As1 Fe3 in P6_3/mmc, hexagonal, (10-10) surface, 4.3 Å thick by r²SCAN -> density of states within about 0.2 eV of the Fermi level 0.593 states/eV per atom, spin polarisation near the Fermi level -16.82 %, largest spin moment on one atom 2.862 μB
Al3 Co1 in P6_3/mmc, hexagonal, (0001) surface, 3.7 Å thick by BEEF-vdW -> density of states within about 0.2 eV of the Fermi level 0.857 states/eV per atom, spin polarisation near the Fermi level 62.37 %, largest spin moment on one atom 0.449 μB
Ir1 Si1 Sr1 in P2_13, cubic, (001) surface, 9.7 Å thick by HSEsol -> density of states within about 0.2 eV of the Fermi level 0.327 states/eV per atom
C1 N1 O2 Sc4 in I4/mmm, tetragonal, (100) surface, 6.7 Å thick by MS1 -> density of states within about 0.2 eV of the Fermi level 0.206 states/eV per atom
Pd8InAl2 in C2/m, (100) surface, 19.3 Å film by HSE -> density of states within about 0.2 eV of the Fermi level 0.304 states/eV per atom
La6In2Sb, (10-10) film, about 8 Å thick (on the ordered crystal's own axes), with Zn for the outermost In by r²SCAN -> density of states within about 0.2 eV of the Fermi level 1.409 states/eV per atom
Gd1 Ge1 Sc1 in I4/mmm, tetragonal, (001) surface, 15.5 Å thick by GGA-PBEsol -> density of states within about 0.2 eV of the Fermi level 1.257 states/eV per atom, spin polarisation near the Fermi level -21.03 %, largest spin moment on one atom 7.305 μB
Mg5Ag4Zn in P4/mmm by r²SCAN -> density of states within about 0.2 eV of the Fermi level 0.239 states/eV per atom
Co2 Hf2 In1 in P4/mbm, tetragonal, (100) surface, 7.1 Å thick by HSE -> density of states within about 0.2 eV of the Fermi level 0.521 states/eV per atom
CaPd2InGa, (100) film, about 9 Å thick (on the ordered crystal's own axes) by HSE12 -> density of states within about 0.2 eV of the Fermi level 0.375 states/eV per atom
In3 La3 Rh1 Sn2 in P-62m, hexagonal by r²SCAN -> density of states within about 0.2 eV of the Fermi level 0.420 states/eV per atom
RhCu5 in P4/mmm, (101) surface, 10.0 Å film by optPBE-vdW -> density of states within about 0.2 eV of the Fermi level 0.629 states/eV per atom